First-principles data

We ran r2SCAN+rVV10 on the Wulff shape of cubic P-43m ZrO2 (bare, built from the faces (111)) (remark: not checked against measurements; rests on films that keep their phase only while their symmetry is held) and found that its area share of the (111) faces is 100 %.